Calculated properties

## single Ga atom on unsupported 1H-phase WS2 monolayer with a pore left by removing one W and its full shell of six S
r2SCAN+rVV10 results
remark: not checked against measurements; the empty opening is metastable; the atom falls into the opening, which then holds it; leaving the opening costs more
barrier to pass through the sheet from where it lands: 0.00 eV

## the gas-phase dissociation TaHF4⁺ (rearranged) → TaHF3 + F⁺
ωB97M-V//ωB97X-D3(BJ) results
remark: not checked against measurements
dissociation energy at 0 K: 13.32 eV

## Al at the Σ9 (114)[1-10] symmetric tilt boundary in body-centred cubic Mo, GB solute coverage = 1.19 atoms nm⁻²
RPBE results
remark: the same calculation in r2SCAN missed its lab check
segregation energy from its most stable site in bulk Mo (negative if bound) (most stable site): -0.36 eV

## adlayer of atomic Ru on Ru/Si-terminated CsCl-type RuSi(110), periodic surface cell of 0.97 square nanometres
r2SCAN+rVV10//rev-vdW-DF2 results
remark: not checked against measurements; lies above a mixture of thinner and denser layers in rev-vdW-DF2; the program warned about an electronic state
mean formation energy per adsorbate (14.4 per nm², against Ru(s)): 0.84 eV

## polar orthorhombic (Pca21) Hf0.5Zr0.5O2 with Mg on 6.25% of the cation sites and compensating vacancies on 3.12% of the O sites, stress-free, one quasi-random Hf15Zr15Mg2O62 cell, uniform polarization reversal with oxygen crossing the cation planes, through Pbcm
r2SCAN+rVV10 results
mean travel of the anions relative to the cations: 0.749 Å
effective charge of an anion over its travel: -2.00 e

## the reaction SiCl4* → SiCl3* + Cl* on Cu(111)
r2SCAN+rVV10//rev-vdW-DF2 results
remark: the same calculation in rev-vdW-DF2 missed its lab check
activation barrier from the adsorbed reactant: 0.75 eV
energy of the transition state relative to the gas-phase reactant: 0.23 eV

## diamond cubic silicon, Co(i)-C(Si) complex, charge 0, spin 1/2, about C2v symmetry, nucleus: Si with 4 Si at 2.36 to 2.44 Å, 4.7 Å from the atom with the most spin, mean of 2 alike
HSE06 results
net spin on the atom (in its Voronoi cell): -0.002 electrons
net s spin on the atom (in its PAW sphere): -0.001 electrons

## amorphous multicomponent oxide with In, Ga and Zn cations in a mole ratio of 4:1:1, O atom (bonded to 4 In at 2.13 to 2.28 Å) (the lower in coupling of 2 such), melt-quench model no. 2, without defects
r2SCAN results
remark: such values missed their lab check; a learned potential made the glass
quadrupole coupling C_Q of ¹⁷O: -1.79 MHz
field-gradient asymmetry η: 0.60

## indium-doped tetragonal Hf0.5Zr0.5O2 (space group P42/nmc) with In on 12.5% of its cation sites and compensating vacancies on 3.12% of its O sites, fully relaxed, single Hf14Zr14In4O62 SQS
LDA results
remark: not checked against measurements
shortest edge of the pseudocubic cell: 5.029 Å
middle edge of the pseudocubic cell: 5.038 Å
longest edge of the pseudocubic cell: 5.100 Å

## bare Ru(0001), reaction Hf(NEtMe)4 → C12H31HfN4* + H* (by C-H scission; Hf(NEtMe)4 = tetrakis(ethylmethylamido)hafnium) at a full inhibitor layer of ethanol (bound by EtOH → C2H5O* + ½ H2; 5.7 per nm²), 1.57 nm² cell
r2SCAN+rVV10 results
remark: not checked against measurements; a product has no bond to the surface, and might desorb; the inhibitors move aside, over an unknown barrier
reaction energy (from the separated reactants to the adsorbed products): 0.67 eV

## alpha-Al2O3 (R-3c), Hf on Al's site, charge 0, spin 1/2, about C3 symmetry, nucleus: O with 4 Al at 1.86 to 1.98 Å, 3.3 Å from the atom with the most spin, mean of 3 alike
HSE06 results
isotropic ¹⁷O hyperfine coupling a: -21.7 MHz
axial ¹⁷O hyperfine coupling b (A∥ = a + 2b): -1.85 MHz
quadrupole coupling eQVzz/h of ¹⁷O: 2.30 MHz
field-gradient asymmetry η: 0.38
net spin on the atom (in its Voronoi cell): 0.032 electrons
net s spin on the atom (in its PAW sphere): 0.002 electrons

## reaction Ti(N(CH3)2)2Cp(NH)* → Ti(N(CH3)2)2CpN* + H* on N/Ti-terminated TiN(100)
RPBE//rev-vdW-DF2 results
activation barrier from the adsorbed reactant: 1.12 eV

## gaseous Ir(NH2)2, name: diamidoiridium
ωB97M-V//ωB97X-D3(BJ) results
Ir 5d share of the orbital emptied by vertical ionization: 49 %
Ir 6s share of the orbital emptied by vertical ionization: 42 %
N 2p share of the orbital emptied by vertical ionization: 9 %
root-mean-square radius of the orbital emptied by vertical ionization: 1.4 Å

## thermal ALD of Rh films on a Rh(111) substrate by alternating pulses of (EtCp)Rh(CHD) and O3, doses: 10 Pa for 2 s then 100 Pa for 10 s, with 5 s purges, chd: 1,3-cyclohexadiene
a mean-field microkinetic model on RPBE//rev-vdW-DF2 (worse than guessing on published processes) results
remark: this model missed its lab check; the model has no sink for the precursor's carbon, so any that stays limits growth; no growth of Rh; that may be false, as this functional puts deposition too far uphill
net Rh growth per cycle (400 °C): -0.14 atoms/nm²

## indium-doped zinc blende Al0.75Sc0.25N, 4.17 at.% on the cation sublattice, fully relaxed, single Al34Sc12In2N48 SQS
HSE06 on r2SCAN+rVV10 geometries results
remark: this method missed its lab check
calculated band gap (counting any defect levels): 4.1 eV

## ZrSi2-type LuGe2
LAK results
remark: not checked against measurements
Fermi surface area summed over both spins: 23.5 Å⁻²
mean Fermi velocity: 9.02 ×10⁵ m/s
density of states at the Fermi level: 0.366 states/(eV atom)

## amorphous MoO3 with 4.1 × 10¹⁴ OH/cm² (model of Mo native oxide), reaction [C4H9O3P]H* + MoO2Cl2 → [C4H9O3P]MoO2Cl* + HCl at a full inhibitor layer of butylphosphonic acid (bound by BuPO3H2 + OH* → PC4H10O3* + H2O; 3.4 per nm²), less one molecule per cell,, at a gas pressure of 10 Pa, in a 1.46 nm² simulation cell
transition-state theory on optB88-vdW//r2SCAN+rVV10 results
remark: not checked against measurements; a structure isn't fully relaxed; from a constrained structure, not a true saddle; one patch of a glass that a learned potential made; the reference layer relaxed to a lower form; with estimated vibrations
log10 of the rate constant of the reaction from the adsorbed state in s⁻¹ (400 °C): 7.4

## gas-phase fragmentation of the loose ion–neutral complex CH2ClBr⁻ to H⁻ + CHClBr
ωB97M-V//ωB97X-D3(BJ) results
remark: not checked against measurements
dissociation energy at 0 K: 4.23 eV

## clean W(110) surface, reaction Mo(NtBu)2(NMe2)2 → Mo(NtBu)2(NMe2)* + NMe2* (Mo(NtBu)2(NMe2)2 = bis(tert-butylimido)bis(dimethylamido)molybdenum), at a gas pressure of 10 Pa, in a 1.48 nm² simulation cell
transition-state theory on optB88-vdW//r2SCAN+rVV10 results
remark: r2SCAN+rVV10 missed its lab check on sticking probabilities; a higher saddle may lie on the way; the saddle may be that of another motion
log10 of the net rate per site in s⁻¹, ignoring competing reactions (150 °C): 4.2
log10 of the net rate per site in s⁻¹, ignoring competing reactions (250 °C): 4.1
log10 of the net rate per site in s⁻¹, ignoring competing reactions (350 °C): 4.1
log10 of the net rate per site in s⁻¹, ignoring competing reactions (450 °C): 4.0

## polar orthorhombic (Pca21) Hf0.5Zr0.5O2 with Y on 6.25% of the cation sites and compensating vacancies on 1.56% of the O sites, (111) film at +2% biaxial strain, one quasi-random Hf15Zr15Y2O63 cell, uniform polarization reversal with the polar and spacer layers swapping roles
r2SCAN+rVV10 results
mean travel of the anions relative to the cations: 0.480 Å
effective charge of an anion over its travel: -1.95 e

## methylated amorphous SiO2 (a model of SiOCH), with 2.8 Si-CH3 and 1.4 OH per nm², reaction O-H* + IiPr → O* and (IiPr·H)* (IiPr = 1,3-diisopropylimidazol-2-ylidene), 1.45 nm² cell, gas at 10 Pa
transition-state theory on ωB97M-V//r2SCAN+rVV10 results
remark: r2SCAN+rVV10 missed its lab check on sticking probabilities; no saddle was found; one patch of a glass that a learned potential made; the product can fall back, so it assumes a further step that takes 1 s; the slab may have a lower form
log10 of the net rate per site in s⁻¹, ignoring competing reactions (150 °C): 2.2
log10 of the net rate per site in s⁻¹, ignoring competing reactions (250 °C): -1.1
log10 of the net rate per site in s⁻¹, ignoring competing reactions (350 °C): -3.3
log10 of the net rate per site in s⁻¹, ignoring competing reactions (450 °C): -4.9

## IrAl(110) surface reaction AlH(N(CH3)2) → Al(N(CH3)2) + H (Al/Ir termination, all species adsorbed)
harmonic transition-state theory on RPBE//rev-vdW-DF2 results
remark: a bond is so stretched that an adsorbate may be little more than its pieces
log10 of the forward rate constant in s⁻¹ (200 °C): 12.2
log10 of the forward rate constant in s⁻¹ (300 °C): 12.4
log10 of the forward rate constant in s⁻¹ (400 °C): 12.5

## H-covered Si(001)-2×1, with its top two layers of Ge, reaction H* + H* → H2(g) (recombinative desorption) at the two atoms of one dimer (Ge-H and Ge-H), 2.36 nm² simulation cell
transition-state theory on HSE06-D3(BJ)//r2SCAN+rVV10 with a ωB97M-V cluster correction results
remark: r2SCAN+rVV10 missed its lab check on barriers; a higher saddle may lie on the way; a lower path may exist; other bonds change too; the surface rearranged as it relaxed
log10 of the rate constant of crossing the barrier in s⁻¹ (400 °C): -4.7
log10 of the rate constant of crossing the barrier in s⁻¹ (600 °C): -0.5
log10 of the rate constant of crossing the barrier in s⁻¹ (800 °C): 2.2
log10 of the rate constant of crossing the barrier in s⁻¹ (1000 °C): 4.0

## an isolated pair of neutral H and La atoms, lowest electronic state found, head-on collision, by centre-of-mass energy
scalar-relativistic MP2 results
remark: not checked against measurements; less sure, as one determinant describes the pair poorly
distance of closest approach (at 3000 eV): 0.116 Å